Simulation summary

α-cristobalite SiO2(101) with 4.9 single silanols per nm², N atom (in C7H10HfN; bonded to 2 C and Hf; accepting an H bond from O) of the adsorbed product of the step O-Hf(C5H5)(NMe2)2* → O-Hf(C5H5)(NMeCH2)* + HNMe2 (earlier: HfCp(NMe2)3 binds at O-H and loses NMe2 as HNMe2), coverage 0.61 per nm² | HSE06 ΔSCF on r2SCAN+rVV10 geometries (remark: not checked against measurements; the product may have lower forms) | core-level N 1s binding-energy shift (relative to N bonded to 2 C and Hf in gaseous HfCp(NMe2)3): -0.19 eV